compound; system; functional; remark; result
reaction of Si(CH3)3–NHSiH3 (model compound for SiCN) with H3PO4 and the H3O⁺ ion that cleaves the Si–N linkage in water; adduct-free direct pathway, 1 M etchant as a preformed complex, 3 added explicit waters; ωB97M-V/SMD//B3LYP-D4; "this method missed its lab check; ωB97M-V's Si-N barriers are far below those from measured etch rates"; "Gibbs energy barrier at 25 °C (largest rise from the reactants or any minimum reached first) 26.0 kJ/mol; log10 of the Eyring rate per bond in s⁻¹ (25 °C, 1 mol/L of preassociated etchant) 8.2"
breaking of the Si–F bond in Si(OH)3-F by aqueous OH⁻; no further explicit waters, etchant at 1 mol/L, associative path; ωB97M-V/C-PCM//B3LYP-D4; "this method missed its lab check; with so few waters the barrier may be far off"; "Gibbs energy barrier at 25 °C (largest rise from the reactants or any minimum reached first) 52.6 kJ/mol; log10 of the Eyring rate per bond in s⁻¹ (25 °C, 1 mol/L of etchant) 3.6"
wet-etch step in which aqueous NH2O⁻ breaks the Si-H bond of the silicon model cluster Si(SiH3)2(OH)-H; associative pathway, 3 additional explicit waters, etchant concentration 1 mol/L; ωB97M-V/SMD//B3LYP-D4; this method missed its lab check; "Gibbs energy barrier at 25 °C (largest rise from the reactants or any minimum reached first) 53.9 kJ/mol; log10 of the Eyring rate per bond in s⁻¹ (25 °C, 1 mol/L of etchant) 3.3; log10 of the second-order Eyring rate constant per bond in L mol⁻¹ s⁻¹ (25 °C, dilute limit) 6.8"
the aqueous cleavage of the Ge-O bond of Ge(OH)3-OGe(OH)3 (a cluster model of GeO2) by F⁻; no further explicit waters, etchant at 1 mol/L, associative path; r2SCAN-D4/SMD//B3LYP-D4; "this method missed its lab check; the vibrations don't confirm a saddle; with so few waters the barrier may be far off"; "Gibbs energy barrier at 25 °C (largest rise from the reactants or any minimum reached first) 58.6 kJ/mol; log10 of the Eyring rate per bond in s⁻¹ (25 °C, 1 mol/L of etchant) 2.5"
aqueous-phase reaction of HF2⁻ and NH4⁺ with the silicon cluster model SiH2(OH)-SiH3 that breaks the Si–Si bond; +3 explicit H2O, [etchant] = 1 mol/L, preassociated, alternative path 2 (not the lowest), associative; r2SCAN-D4/SMD//B3LYP-D4; this method missed its lab check; Gibbs energy barrier at 25 °C (largest rise from the reactants or any minimum reached first) 79.5 kJ/mol
the aqueous cleavage of the Ga-O bond of Ga(OH)2(H2O)-OIn(OH)2(H2O) (a cluster model of an oxide of In, Ga, Zn or Sn, such as IGZO or ITO) by HF2⁻; 3 further explicit waters, etchant at 1 mol/L, a path on which the metal first binds the new group; PBE0-D3(BJ)/SMD//B3LYP-D4; "this method missed its lab check; rough, as its top isn't a saddle; the metal has fewer neighbors than in many solids, so may react far more easily than its film; the metal may hold too few waters; ωB97M-V's barriers on metals are below measured ones; forms with a further bridge, which can be much lower, were left out"; "Gibbs energy barrier at 25 °C (largest rise from the reactants or any minimum reached first) 23.9 kJ/mol; log10 of the Eyring rate per bond in s⁻¹ (25 °C, 1 mol/L of etchant) 8.6"
aqueous cleavage of the Si-O bond of Si-OH at a corner of the cube Si8O12, whose other corners bear H (a cluster model of SiO2) by HF; associative pathway, 3 additional explicit waters, etchant concentration 1 mol/L; r2SCAN-D4/SMD//B3LYP-D4; this method missed its lab check; "Gibbs energy barrier at 25 °C (largest rise from the reactants or any minimum reached first) 53.2 kJ/mol; log10 of the Eyring rate per bond in s⁻¹ (25 °C, 1 mol/L of etchant) 3.5"
Ge-Ge bond cleavage in GeH2(GeH3)-GeH3 (a cluster model of germanium) by HF2⁻ in aqueous solution; explicit solvation by 6 extra waters, 1 molar etchant, direct channel, not via an adduct; ωB97M-V/C-PCM//B3LYP-D4; "this method missed its lab check; rough, as its top isn't a saddle; ωB97M-V's barriers for Ge and SiGe are far above those from measured etch rates"; "Gibbs energy barrier at 25 °C (largest rise from the reactants or any minimum reached first) 168.2 kJ/mol; log10 of the Eyring rate per bond in s⁻¹ (25 °C, 1 mol/L of etchant) -16.7"
Nb–O bond cleavage in NbO(OH)2-ONbO(OH)2 (a cluster model of Nb2O5) by H2O2 in aqueous solution with the reagent's O–O bond left intact; pathway other than the lowest located, new ligand first coordinates at the metal center, 3 additional waters treated explicitly, 1 molar etchant; ωB97M-V/SMD//B3LYP-D4; "this method missed its lab check; the metal has fewer neighbors than in many solids, so may react far more easily than its film; the metal may hold too few waters; ωB97M-V's barriers on metals are below measured ones; forms with a further bridge, which can be much lower, were left out"; Gibbs energy barrier at 25 °C (largest rise from the reactants or any minimum reached first) 51.0 kJ/mol
Ge-Ge bond cleavage in Ge(GeH3)(OH)2-GeH3 (a cluster model of germanium) by HF2⁻ in aqueous solution; 3 additional explicit waters, etchant concentration 1 mol/L, associative mechanism, alternative to the lowest-energy path located; ωB97M-V/SMD//B3LYP-D4; "this method missed its lab check; ωB97M-V's barriers for Ge and SiGe are far above those from measured etch rates"; Gibbs energy barrier at 25 °C (largest rise from the reactants or any minimum reached first) 112.9 kJ/mol
the aqueous cleavage of the Si-O bond of Si(CH3)(OH)2-OSiH3 (a cluster model of a low-k organosilicate) by HF; no further explicit waters, etchant at 1 mol/L, associative path; LC-ωPBE-D3(BJ)/SMD//B3LYP-D4; this method missed its lab check; "Gibbs energy barrier at 25 °C (largest rise from the reactants or any minimum reached first) 98.8 kJ/mol; log10 of the Eyring rate per bond in s⁻¹ (25 °C, 1 mol/L of etchant) -4.5"
silicon–carbon bond rupture by F⁻ together with NH4⁺ in water for the Si(OH)F2–CH3 cluster representing a low-k organosilicate; extra explicit H2O: 3, etchant: 1 mol/L, preassociated, mechanism: associative; PBE0-D3(BJ)/SMD//B3LYP-D4; this method missed its lab check; "Gibbs energy barrier at 25 °C (largest rise from the reactants or any minimum reached first) 153.0 kJ/mol; log10 of the Eyring rate per bond in s⁻¹ (25 °C, 1 mol/L of preassociated etchant) -14.0"
Si-Si bond rupture of SiF2-Si under attack by F⁻ (with NH4⁺) in aqueous solution, on an edge of a ten-atom cage of silicon with H caps, as on a (100) face (cluster model); associative alternative to the most favorable pathway found, 1 M etchant as a preformed complex, 3 added explicit waters; ωB97M-V/SMD//B3LYP-D4; "this method missed its lab check; rough, as a constrained structure stands in for a saddle"; Gibbs energy barrier at 25 °C (largest rise from the reactants or any minimum reached first) 54.8 kJ/mol
the aqueous cleavage of the Ge-O bond of Ge(OH)3-OGe(OH)3 (a cluster model of GeO2) by acid hydrolysis with H3O⁺; 2 further explicit waters, etchant at 1 mol/L, associative path; ωB97M-V/C-PCM//B3LYP-D4; "this method missed its lab check; probably too high, as the hydronium must stay beside the bond"; "Gibbs energy barrier at 25 °C (largest rise from the reactants or any minimum reached first) 43.9 kJ/mol; log10 of the Eyring rate per bond in s⁻¹ (25 °C, 1 mol/L of etchant) 5.1"
Si–O bond cleavage in the silicon oxynitride cluster model Si(OSiH3)2(NH2)-OSiH3 by H3PO4 in aqueous solution; second alternative to the lowest reaction path found, via an associative mechanism, 3 extra explicit waters, c(etchant) = 1 mol/L; ωB97M-V/C-PCM//B3LYP-D4; this method missed its lab check; Gibbs energy barrier at 25 °C (largest rise from the reactants or any minimum reached first) 62.4 kJ/mol
hydrolytic cleavage of the Si-C bond in aqueous Si(OH)3-CH3 (a cluster representing a low-k OSG dielectric); 4 further explicit waters, in pure water, an alternative to the lowest path found, dissociative path; ωB97M-V/C-PCM//B3LYP-D4; "this method missed its lab check; rough, as a constrained structure stands in for a saddle"; Gibbs energy barrier at 25 °C (largest rise from the reactants or any minimum reached first) 213.9 kJ/mol
oxidation of the In–As bond in the InAs cluster model In(OH)2(H2O)-AsH2 by H2O2 in aqueous solution; 4 additional explicit water molecules, 1 M etchant, stepwise oxidation; r2SCAN-D4/SMD//B3LYP-D4; "this method missed its lab check; B3LYP-D4 and ωB97M-V disagree, so the saddle may be misplaced; the metal has fewer neighbors than in many solids, so may react far more easily than its film; the metal may hold too few waters; ωB97M-V's barriers on metals are below measured ones"; "Gibbs energy barrier at 25 °C (largest rise from the reactants or any minimum reached first) 72.5 kJ/mol; log10 of the Eyring rate per bond in s⁻¹ (25 °C, 1 mol/L of etchant) 0.1"
cleavage of the Si–N bond of the silicon nitride cluster model SiF3-N(SiH3)2 by H3PO4 in aqueous solution; no further explicit waters, etchant at 1 mol/L, associative path; LC-ωPBE-D3(BJ)/SMD//B3LYP-D4; "this method missed its lab check; ωB97M-V's Si-N barriers are far below those from measured etch rates"; "Gibbs energy barrier at 25 °C (largest rise from the reactants or any minimum reached first) 35.0 kJ/mol; log10 of the Eyring rate per bond in s⁻¹ (25 °C, 1 mol/L of etchant) 6.7"
oxidation by aqueous H2O2 plus HCl of the Si-Si back bond of SiH(OH)-Si on an edge of an H-capped Si10 cluster ((100) model); 3 additional explicit water molecules, 1 M preassociated etchant, stepwise oxidation; ωB97M-V/SMD//B3LYP-D4; this method missed its lab check; "Gibbs energy barrier at 25 °C (largest rise from the reactants or any minimum reached first) 101.5 kJ/mol; log10 of the Eyring rate per bond in s⁻¹ (25 °C, 1 mol/L of preassociated etchant) -5.0"
Si–C bond breaking by HF2⁻ ions in aqueous solution for Si(OH)3–C6H5, a cluster model of an unexposed or plasma-treated low-k dielectric film; associative pathway, 3 additional explicit waters, etchant concentration 1 mol/L; PBE0-D3(BJ)/SMD//B3LYP-D4; this method missed its lab check; "Gibbs energy barrier at 25 °C (largest rise from the reactants or any minimum reached first) 122.8 kJ/mol; log10 of the Eyring rate per bond in s⁻¹ (25 °C, 1 mol/L of etchant) -8.7"
H3PO4 attack on Ge(OH)3-F with Ge–F cleavage in water; associative pathway, 3 additional explicit waters, etchant concentration 1 mol/L; ωB97M-V/C-PCM//B3LYP-D4; this method missed its lab check; "Gibbs energy barrier at 25 °C (largest rise from the reactants or any minimum reached first) 57.1 kJ/mol; log10 of the Eyring rate per bond in s⁻¹ (25 °C, 1 mol/L of etchant) 2.8"
H3O⁺-mediated Si–O bond hydrolysis in SiF3–OSiH3 (SiO2 cluster model) in aqueous solution; no further explicit waters, etchant at 1 mol/L, associative path; LC-ωPBE-D3(BJ)/SMD//B3LYP-D4; "this method missed its lab check; with so few waters the barrier may be far off"; "Gibbs energy barrier at 25 °C (largest rise from the reactants or any minimum reached first) 113.3 kJ/mol; log10 of the Eyring rate per bond in s⁻¹ (25 °C, 1 mol/L of etchant) -7.1"
reaction of NH2O⁻(aq) with the low-k SiOCH model cluster Si(OSiH3)2(OH)-CH3 that cleaves the Si–C bond; 3 additional explicit waters, etchant concentration 1 mol/L, associative mechanism, alternative to the lowest-energy path located; PBE0-D3(BJ)/SMD//B3LYP-D4; this method missed its lab check; Gibbs energy barrier at 25 °C (largest rise from the reactants or any minimum reached first) 156.3 kJ/mol
the aqueous oxidation of the Si-Si bond of Si(SiH3)F2-SiH3 (a cluster model of silicon) by H2O2; 1 further explicit water, etchant at 1 mol/L, an alternative to the lowest path found, one-step oxidation; ωB97M-V/C-PCM//B3LYP-D4; this method missed its lab check; Gibbs energy barrier at 25 °C (largest rise from the reactants or any minimum reached first) 126.7 kJ/mol
oxidation of the Si–Ge bond in the SiGe cluster model Si(GeH3)(OH)2-GeH3 by H2O2 in aqueous solution; 4 additional explicit water molecules, 1 M etchant, stepwise oxidation; LC-ωPBE-D3(BJ)/SMD//B3LYP-D4; "this method missed its lab check; ωB97M-V's barriers for Ge and SiGe are far above those from measured etch rates"; "Gibbs energy barrier at 25 °C (largest rise from the reactants or any minimum reached first) 99.9 kJ/mol; log10 of the Eyring rate per bond in s⁻¹ (25 °C, 1 mol/L of etchant) -4.7"
OH⁻ attack on a Sn(OH)3-OSn(OH)3 cluster representing SnO2 with Sn–O bond rupture in aqueous medium; microsolvated by 3 additional H2O, c(etchant) = 1 mol/L, bond hydrolysis; r2SCAN-D4/SMD//B3LYP-D4; "this method missed its lab check; the metal has fewer neighbors than in many solids, so may react far more easily than its film; the metal may hold too few waters; ωB97M-V's barriers on metals are below measured ones; forms with a further bridge, which can be much lower, were left out"; "Gibbs energy barrier at 25 °C (largest rise from the reactants or any minimum reached first) 45.4 kJ/mol; log10 of the Eyring rate per bond in s⁻¹ (25 °C, 1 mol/L of etchant) 4.8"
aqueous cleavage of the Si-N bond of Si(SiH3)2(NH2)-NHSiH3 (a cluster model of silicon-rich nitride) by F⁻; associative pathway, 3 additional explicit waters, etchant concentration 1 mol/L; LC-ωPBE-D3(BJ)/SMD//B3LYP-D4; "this method missed its lab check; rough, as its top isn't a saddle; ωB97M-V's Si-N barriers are far below those from measured etch rates"; "Gibbs energy barrier at 25 °C (largest rise from the reactants or any minimum reached first) 88.2 kJ/mol; log10 of the Eyring rate per bond in s⁻¹ (25 °C, 1 mol/L of etchant) -2.7"
Si–C bond cleavage in the SiC or SiCO cluster model SiF3-CH2Si(OH)3 by F⁻ in aqueous solution; 3 additional explicit waters, etchant concentration 1 mol/L, associative mechanism, alternative to the lowest-energy path located; r2SCAN-D4/SMD//B3LYP-D4; "this method missed its lab check; the vibrations don't confirm a saddle"; Gibbs energy barrier at 25 °C (largest rise from the reactants or any minimum reached first) 115.4 kJ/mol
Si–O bond cleavage in Si(OSiH3)(OH)2-OSiH3 (a cluster model of SiO2) by H3PO4 in aqueous solution; 1 further explicit water, etchant at 1 M, a competing associative pathway, the lowest found being a different one; PBE0-D3(BJ)/SMD//B3LYP-D4; "this method missed its lab check; a structure keeps a stray imaginary mode"; Gibbs energy barrier at 25 °C (largest rise from the reactants or any minimum reached first) 81.0 kJ/mol
the aqueous oxidation of the Si-H bond of SiH3-H by H2O2 with F⁻; 3 further explicit waters, etchant at 1 mol/L, its parts already together, multistep oxidation; ωB97M-V/SMD//B3LYP-D4; this method missed its lab check; "Gibbs energy barrier at 25 °C (largest rise from the reactants or any minimum reached first) 123.6 kJ/mol; log10 of the Eyring rate per bond in s⁻¹ (25 °C, 1 mol/L of preassociated etchant) -8.9"
Al–As bond cleavage in Al(OH)2(H2O)-AsH2 (a cluster model of AlAs) by HF in aqueous solution; 3 additional explicit H₂O, etchant at 1 mol L⁻¹, alternative pathway (direct, no adduct) rather than the lowest found; r2SCAN-D4/SMD//B3LYP-D4; "this method missed its lab check; the metal has fewer neighbors than in many solids, so may react far more easily than its film; the metal may hold too few waters; ωB97M-V's barriers on metals are below measured ones"; Gibbs energy barrier at 25 °C (largest rise from the reactants or any minimum reached first) 37.7 kJ/mol
aqueous H2O2 oxidation of Si–H in Si(SiH3)2(OH)-H with HF present, a cluster model of Si; 3 additional explicit water molecules, 1 M preassociated etchant, stepwise oxidation; DLPNO-CCSD(T)/CBS//B3LYP-D4 plus ωB97M-V/SMD solvation; this method missed its lab check; "Gibbs energy barrier at 25 °C (largest rise from the reactants or any minimum reached first) 113.2 kJ/mol; log10 of the Eyring rate per bond in s⁻¹ (25 °C, 1 mol/L of preassociated etchant) -7.0"